First-principles data

We ran rev-vdW-DF2 on ordered AlTeBr0.25Cl0.25I0.5 (P1) and found that its volume is 34.9 Å³ per atom. We ran HSE06 on substitutional Co on the Ti site (Co(Ti)) (15-fold site) in hexagonal pentatitanium trisilicide (1 out of 20) and found that its density of states within about 0.4 eV of the Fermi level is 0.457 states/eV per atom. When substitutional La on the Sr site (La(Sr)) in SrCa2Cu2 (P4/mbm) (1 out of 6) is calculated with HSE06, the density of states within about 0.4 eV of the Fermi level is 0.586 states/eV per atom. We ran vdW-DF2 on TiNiAl2 (P4/mmm) and found that its density of states within about 0.4 eV of the Fermi level is 0.567 states/eV per atom. We ran r2SCAN on a neutral Sr vacancy defect (v(Sr)) in Sr2IrInO6 (C2/m) (30-atom host supercell) and found that its mean outward shift of the defect site's first shell of neighbours is 0.197 Å and its largest shift of a host atom is 0.255 Å. When substitutional Au on the Ag site (Au(Ag)) (next to 1 Ag and 11 Pt) in Pt13Ag3 (Amm2) (1 out of 6) is calculated with AM05, the density of states within about 0.4 eV of the Fermi level is 1.272 states/eV per atom. When a neutral Fe vacancy in ZrFeCo4 (F-43m) (24-atom cell, from the pure elements) is calculated with PBEsol, the formation energy is 2.04 eV. We ran v2-sregTM on Al2B2Sb3As (Cm) and found that its density of states within about 0.4 eV of the Fermi level is 0.105 states/eV per atom. We ran HSE06 on Ca2MgAsSb (Cmc21) and found that its formation energy is -1.10 eV per atom. When Se substituting for Te (site 1 of 3) in Sb4Te3 (R-3m) (4.17% Se) is calculated with r2SCAN+D3(BJ), the calculated gap between filled and empty levels is 0.000 eV. We ran PET-MAD-S 1.6 (machine-learned potential) on a neutral Ga vacancy in Zr10Ga3Bi3 (P-62m) (32-atom cell, from the pure elements) and found that its formation energy is 3.48 eV. When substitutional Al on the Si site (Al(Si)) in CdSnSiO5 (C2/c) (1 out of 4) is calculated with AM05, the net spin moment of the cell is 0.996 μB and the largest spin moment on one atom is 0.170 μB.